Calculated properties

According to mBEEF, neutral Se on the S site (Se_S) (site 2 of 5) in Zn8S5SeTe2 (P3m1, #156) (48-atom supercell, referenced to the pure elements) (remark: doubtful: it includes the strain energy of another functional's geometry) has a formation energy of 0.3 eV.

According to r2SCAN+SOC, a neutral Mo-on-Ru antisite (next to 3 Mo, 8 Ru and 1 W) in WMoRu6 (P-3m1) (48-atom cell, from the pure elements) has a formation energy of 0.6 eV.

At the r2SCAN+SOC level, neutral Si on the Hf site (Si_Hf) (site 3 of 4) in HfSiC2 (P3m1, #156) (48-atom supercell, referenced to the pure elements) (remark: doubtful: it includes the strain energy of another functional's geometry) shows a formation energy of 0.8 eV.

At the MS-B86bl level, a neutral Pd-on-Ga antisite (site 3 of 3) in Ca2Pd3AuGa4 (P-4m2) (30-atom cell, from the pure elements) (remark: doubtful: it includes the strain energy of another functional's geometry) shows a formation energy of 0.7 eV.

At the r2SCAN meta-GGA level, neutral interstitial As (As_i) in In4PAs2Sb (I-4, #82) (32-atom supercell, referenced to the pure elements) shows a formation energy of 2.6 eV.

According to r2SCAN meta-GGA, a neutral Ra vacancy in RaSr2F6 (I4/mmm) (36-atom cell, from the pure elements) has a formation energy of 14.0 eV.

According to AM05, neutral S on the Te site (S_Te) (site 1 of 6) in Cd5Zn2STe6 (P1, #1) (28-atom supercell, referenced to the pure elements) (remark: doubtful: it includes the strain energy of another functional's geometry) has a formation energy of -0.5 eV.

At the DFT (PBEsol) level, a neutral P vacancy defect (Vac_P) (next to 4 Ga) in In2Ga3P3S3 (Pm, #6) (33-atom supercell, referenced to the pure elements) shows a formation energy of 3.3 eV.

At the MACE-MPA-0 (machine-learned potential) level, a neutral Nb vacancy defect (Vac_Nb) in Ta2NbRh2Co7 (P4mm, #99) (48-atom supercell, referenced to the pure elements) shows a formation energy of 3.4 eV.

At the r2SCAN meta-GGA level, a neutral In vacancy defect (Vac_In) (6-fold site) in In3Au3PdSn2 (P3m1, #156) (36-atom supercell, referenced to the pure elements) (remark: doubtful) shows a formation energy of 1.2 eV.

At the r2SCAN meta-GGA level, a neutral Nb vacancy defect (Vac_Nb) in Nb2CN (Cmc2_1, #36) (32-atom supercell, referenced to the pure elements) shows a formation energy of 4.2 eV.

At the r2SCAN+D3(BJ) level, a neutral B interstitial in Ta6WC7 (P-1) (42-atom cell, from the pure elements) (remark: doubtful: it includes the strain energy of another functional's geometry) shows a formation energy of 2.9 eV.